- Sn0.5Ti0.5O1.45N0.36/gallium nitride gate stack: dielectric-dependent PBE0 (remark: a learned potential made the glass) computed electronic band gap of the insulating layer 3.262 eV